Calculated properties

Calculations on the Cd_Ag defect (site 2 of 2) in SnAg2MgSe4 in I-4, tetragonal (1 out of 8) with DFT-r2SCAN yield an energy of substitution of -0.22 eV. Calculations on the N_S defect in NiAs-type niobium monosulfide in P63/mmc, hexagonal (1 out of 18) with DFT-r2SCAN yield an energy of substitution of 0.89 eV. Calculations on the Se_As defect in Ga3InP3As in R3m, rhombohedral (1 out of 4) with MACE-MPA-0 (machine-learned potential) yield an energy of substitution of -0.49 eV. With r2SCAN+SOC, we obtain for the Bi_Ge defect (site 3 of 3) in SnGe3SeTe3 in Cm, monoclinic (1 out of 18) (remark: doubtful: it includes the strain energy of another functional's geometry) an energy of substitution of 0.26 eV. With DFT-HSE06, we obtain for the Zn_Cu defect (8-fold site) in Ga2Cu3Y in Cmmm, orthorhombic (1 out of 18) an energy of substitution of -0.14 eV. Calculations on the H_O defect (site 3 of 4) in VNbO5 in Pnma, orthorhombic (1 out of 20) with r2SCAN+rVV10 yield an energy of substitution of 4.17 eV. With DFT-r2SCAN, we obtain for Na substituting for Sr (site 1 of 2) in Sr2CuGa in R3m (1 in 14) an energy of substitution of 0.75 eV. With SevenNet-0 (machine-learned potential), we obtain for B incorporated on the Zn sublattice (site 2 of 2) in CdTe3Zn2 in C2221 (1 in 8) an energy of substitution of 2.34 eV.